Simulation summary

[r2SCAN] Pca2₁ HfO2 with 6.25% Ca on cation sites, compensated by vacancies on 3.12% of O sites, clamped to the polar phase's (001) plane at +2% biaxial strain, in its own lowest orientation, one quasi-random Hf30Ca2O62 cell (remark: not checked against measurements): shortest edge of the pseudocubic cell = 4.989 Å, middle edge of the pseudocubic cell = 5.135 Å, longest edge of the pseudocubic cell = 5.362 Å
[LDA] antipolar orthorhombic Pbca Hf0.5Zr0.5O2, clamped to the polar phase's (101) plane at -3% biaxial strain, in its own lowest orientation, one quasi-random Hf16Zr16O64 cell (remark: not checked against measurements): shortest edge of the pseudocubic cell = 4.847 Å, middle edge of the pseudocubic cell = 4.996 Å, longest edge of the pseudocubic cell = 5.189 Å